First-principles data

zinc blende SiC, Mn(Si), 3C polytype, charge -1, spin 2, about Cs symmetry, nucleus: Si with 4 C at 1.83 to 1.89 Å, 3.11 Å from the atom with the most spin / DD-PBE0 on HSE06 geometries (remark: the isotropic part lacks core polarization) / ²⁹Si isotropic hyperfine coupling constant: -6.87 MHz / ²⁹Si anisotropic hyperfine parameter b (with A∥ = a + 2b): -0.47 MHz
zircon-type HfSiO₄, F(O)–B(Si) pair, charge -1, spin 1/2, about Cs symmetry, nucleus: Si with 4 O at 1.65 to 1.70 Å, 2.55 Å from the atom with the most spin / PBEsol on HSE06 geometries (remark: this charge is never the stable one; the isotropic part lacks core polarization) / ²⁹Si isotropic hyperfine coupling constant: -129 MHz / ²⁹Si anisotropic hyperfine parameter b (with A∥ = a + 2b): -14.5 MHz
Si, interstitial vanadium atom next to substitutional gold, charge +1, spin 1/2, about C2v symmetry, nucleus: Si with 4 Si at 2.34 to 2.36 Å, 4.81 Å from the atom with the most spin, mean of 2 alike / PBEsol on HSE06 geometries (remark: the ground state is unsure; may be spin-contaminated; the isotropic part lacks core polarization) / ²⁹Si isotropic hyperfine coupling constant: -18.6 MHz / ²⁹Si anisotropic hyperfine parameter b (with A∥ = a + 2b): -1.51 MHz
zircon (ZrSiO₄), F(O), charge 0, spin 1/2, about Cs symmetry, nucleus: Si with 4 O at 1.63 to 1.64 Å, 3.65 Å from the atom with the most spin / r²SCAN on HSE06 geometries (remark: this charge is never the stable one; the isotropic part lacks core polarization) / ²⁹Si isotropic hyperfine coupling constant: -15.1 MHz / ²⁹Si anisotropic hyperfine parameter b (with A∥ = a + 2b): -0.50 MHz
zinc-blende SiGe (space group F-43m), Co on Si's site, an ordered alloy, charge -2, spin 3/2, about Td symmetry, nucleus: Si with 4 Ge at 2.40 to 2.41 Å, 5.53 Å from the atom with the most spin, mean of 6 alike / PBEsol on HSE06 geometries (remark: the isotropic part lacks core polarization) / ²⁹Si isotropic hyperfine coupling constant: -0.89 MHz / ²⁹Si anisotropic hyperfine parameter b (with A∥ = a + 2b): -0.04 MHz
sinoite (Si₂N₂O), Co(Si), charge -2, spin 3/2, about C1 symmetry, nucleus: Si with 1 O at 1.56 Å and 3 N at 1.74 to 1.75 Å, 3.13 Å from the atom with the most spin / HSE06 hybrid DFT (remark: the isotropic part lacks core polarization) / ²⁹Si isotropic hyperfine coupling constant: -4.62 MHz / ²⁹Si anisotropic hyperfine parameter b (with A∥ = a + 2b): -0.57 MHz
β-Si₃N₄ (space group P6₃/m, #176), Ge(Si)–C(Si) pair, charge +1, spin 1/2, about C1 symmetry, nucleus: Si with 4 N at 1.72 to 1.74 Å, 3.34 Å from the atom with the most spin / PBEsol on HSE06 geometries (remark: the isotropic part lacks core polarization) / ²⁹Si isotropic hyperfine coupling constant: 4.04 MHz / ²⁹Si anisotropic hyperfine parameter b (with A∥ = a + 2b): -0.56 MHz
α-quartz SiO₂ (space group P3₂21, #154), Kᵢ–B(Si) pair, charge +1, spin 1/2, about C1 symmetry, nucleus: Si with 4 O at 1.59 to 1.65 Å, 1.65 Å from the atom with the most spin / HSE06 hybrid DFT (remark: the isotropic part lacks core polarization) / ²⁹Si isotropic hyperfine coupling constant: 35.4 MHz / ²⁹Si anisotropic hyperfine parameter b (with A∥ = a + 2b): -0.89 MHz
AlN, V(N)–Si(Al) pair, charge -1, spin 1/2, about Cs symmetry, nucleus: Si with 3 N at 1.83 to 1.87 Å, part of the defect, 2.78 Å from the atom with the most spin / HSE06 hybrid DFT (remark: the isotropic part lacks core polarization) / ²⁹Si isotropic hyperfine coupling constant: 19.2 MHz / ²⁹Si anisotropic hyperfine parameter b (with A∥ = a + 2b): -3.16 MHz
ordered Hf₀.₅Zr₀.₅O₂ (space group Pc, #7), Si(Hf)–Si(Hf) pair, polar orthorhombic phase, Hf and Zr in alternate (001) planes, charge -1, spin 1/2, about C1 symmetry, nucleus: Si with 4 O at 1.66 to 1.70 Å, part of the defect, 3.55 Å from the atom with the most spin / DD-PBE0 on HSE06 geometries (remark: this charge is never the stable one; the isotropic part lacks core polarization) / ²⁹Si isotropic hyperfine coupling constant: 0.38 MHz / ²⁹Si anisotropic hyperfine parameter b (with A∥ = a + 2b): -0.29 MHz
α-quartz GeO₂ (space group P3₁21, #152), Si(Ge)–Al(Ge) pair, charge +1, spin 1, about C1 symmetry, nucleus: Si with 4 O at 1.60 to 1.70 Å, part of the defect, 4.53 Å from the atom with the most spin / DD-PBE0 on HSE06 geometries (remark: the isotropic part lacks core polarization) / ²⁹Si isotropic hyperfine coupling constant: 14.8 MHz / ²⁹Si anisotropic hyperfine parameter b (with A∥ = a + 2b): -0.43 MHz
GaP, V(P)–Si(Ga) pair, charge -1, spin 1/2, about C1 symmetry, nucleus: Si with 3 P at 2.32 to 2.36 Å, part of the defect, 3.49 Å from the atom with the most spin / HSE06 hybrid DFT (remark: a lower, rearranged state exists; the isotropic part lacks core polarization) / ²⁹Si isotropic hyperfine coupling constant: -101 MHz / ²⁹Si anisotropic hyperfine parameter b (with A∥ = a + 2b): -4.47 MHz